DFT results

Calculations on a Ga atom (bonded to 4 O; 3.33 Å from the defect) at an O vacancy (charge +2; the missing O was bonded to 1 In, 1 Ga and 1 Zn; nearest metals Zn at 2.0 Å, In at 2.3 Å, Ga at 2.9 Å, Zn at 3.2 Å and Ga at 3.3 Å) in low-density amorphous structure of InGaZnO$_4$ at 4.75 grams per cubic centimetre with r2SCAN meta-GGA (remark: such values missed their lab check; a learned potential made the glass) yield a quadrupole coupling C_Q of ⁷¹Ga of 13.9 MHz and a field-gradient asymmetry η of 0.66.